Within r2SCAN meta-GGA, Ga substituting for Pt in Ru3Pt2 (space group I4/mmm) (1 in 10) is found to have a substitution energy of -0.53 eV.
Within SCAN+rVV10, W-site Re in WMo2Cr (space group P4mm) (site fraction 1/8) (remark: doubtful: it includes the strain energy of another functional's geometry) is found to have a substitution energy of -0.07 eV.
Within DFT (PBEsol), Ga-site Zn in AuGa2 (space group I4/mmm) (-1% biaxial strain in the (001) plane, 1/16 doping) is found to have a substitution energy of 0.23 eV.
Cd substituting for Ga (site 1 of 2) in Cs3GaP2 (space group P21/c) (1 in 8) was studied in SevenNet-l3i5 (machine-learned potential), where its substitution energy equals 1.06 eV.
Within HSE06 hybrid DFT, Ga-site Sn (site 2 of 2) in Ga3Al4BN8 (space group Cm) (site fraction 1/12) is found to have a substitution energy of 3.94 eV.
B-site Pb in Mg3BN3 (magnesium boron nitride) (space group P4/mmm) (site fraction 1/8) was studied in r2SCAN meta-GGA, where its substitution energy equals 7.36 eV.
Within BLYP, Ir substituting for Ru in Mg7Y3Ru (space group P63/mmc) (1 in 4) (remark: doubtful: it includes the strain energy of another functional's geometry) is found to have a substitution energy of -1.08 eV.
Al-site Cd in Ti3AlB4 (space group Pmmm) (site fraction 1/4) was studied in r2SCAN+SOC, where its substitution energy equals 0.94 eV.
Zn-site Au (8-fold site) in Ca4Zn3Sn (space group R-3m) (site fraction 1/12) was studied in MACE-MPA-0 (machine-learned potential), where its substitution energy equals -1.07 eV.
Hf-site Ba in cubic hafnium(IV) nitride (space group I-43d) (site fraction 1/12) was studied in r2SCAN meta-GGA (remark: doubtful), where its substitution energy equals 6.18 eV.
Zn-site Ag (site 3 of 3) in Y2Au3Zn4Al (space group P-4m2) (site fraction 1/16) was studied in r2SCAN meta-GGA (remark: doubtful), where its substitution energy equals 0.61 eV.
Within r2SCAN+rVV10, vanadium-site Nb in palmierite-type strontium orthovanadate (site fraction 1/4) is found to have a substitution energy of 0.18 eV.
Ag-site In (site 3 of 3) in Ag3Cu3Al (space group R3m) (site fraction 1/12) was studied in HSE06 hybrid DFT, where its substitution energy equals -0.31 eV.
Within DFT (PBEsol), Ta-site Ce in alpha-tantalum hemicarbide (space group P-3m1) (site fraction 1/18) is found to have a substitution energy of 3.17 eV.
Within r2SCAN-L, Hg-site Al in HgSbTeI (space group Cm) (site fraction 1/6) (remark: doubtful: it includes the strain energy of another functional's geometry) is found to have a substitution energy of 0.12 eV.
Sb substituting for Sn in CuSn2 (space group Fm-3m) (1 in 16) was studied in optB88-vdW (remark: doubtful: it includes the strain energy of another functional's geometry), where its substitution energy equals 0.05 eV.
N-site C (next to 2 Ti and 4 Zr) in HfZr4TiN6 (space group Pm) (site fraction 1/12) was studied in DFT (PBEsol), where its substitution energy equals 1.71 eV.
Te-site S (site 2 of 2) in InGa2TeSe2 (space group P3m1) (site fraction 1/8) was studied in DFT-LDA (remark: doubtful: it includes the strain energy of another functional's geometry), where its substitution energy equals -0.79 eV.
Within PBEsol+D3(BJ), Cd-site Al in Na2CdSTe (space group P3m1) (site fraction 1/9) (remark: doubtful: it includes the strain energy of another functional's geometry) is found to have a substitution energy of 0.73 eV.
Within HSE06 hybrid DFT, Fe-site Co (10-fold site) in Fe6B2Si (space group Immm) (site fraction 1/24) (remark: doubtful: it includes the strain energy of another functional's geometry) is found to have a substitution energy of -0.07 eV.
Within BEEF-vdW, Ru-site Ti in RuB2 (ruthenium diboride) (space group Pmmn) (site fraction 1/8) (remark: doubtful: it includes the strain energy of another functional's geometry) is found to have a substitution energy of -0.92 eV.
Within r2SCAN meta-GGA, Si-site Al (4-fold site) in a sheet of Si2Te3 (disilicon tritelluride) (site fraction 1/16) is found to have a substitution energy of -0.47 eV.
Within r2SCAN+D3(BJ)-ATM, S substituting for O in Ca4Bi2O (space group I4/mmm) (1 in 5) is found to have a substitution energy of 2.23 eV.
Within rVV10, Si-site Sb in D88 pentatitanium trisilicide (site fraction 1/18) (remark: doubtful: it includes the strain energy of another functional's geometry) is found to have a substitution energy of 1.15 eV.